Computed values

* cubic In2O3, complex formed by a carbon substitutional on oxygen and a fluorine substitutional on oxygen, charge 0, spin 1/2, about C1 symmetry, nucleus: In with 5 O at 2.18 to 2.21 Å and 1 C at 2.33 Å, 2.33 Å from the atom with the most spin: r2SCAN on HSE06 geometries (remark: this charge is never the stable one) quadrupolar coupling constant CQ of ¹¹⁵In 148 MHz, ∫(ρ↑ − ρ↓) dV over the atom's Voronoi cell 0.051 electrons